Computed values

Compound, Functional, Remark, Electron injection barrier [eV], Hole injection barrier [eV]
orthorhombic BiTi8O7(010) on loellingite FeAs2(010), r2SCAN+rVV10 with HSE06 band edges, this method failed a lab check: a barrier's change between two metals on one substrate, 0.378, 0.946
Be on InAlP2(110), r2SCAN with HSE06 band edges, this method failed a lab check: a barrier's change between two contacts on one III–V crystal; this method failed a lab check: a barrier's change between two nitrides or other such compounds on Si or Ge, 0.968, 1.26
cubic V3Sb(111) on trigonal HfS2(0001), r2SCAN+rVV10 with HSE06 band edges, this method failed a lab check: a barrier's change between two metals on one substrate, 0.296, 1.55
"orthorhombic Cu2GeTe3(010) on tetragonal GeO2(110), coincidence cell 2", r2SCAN+rVV10 with HSE06 band edges, this method failed a lab check: a barrier's change between two metals on one substrate, 0.0192, 3.73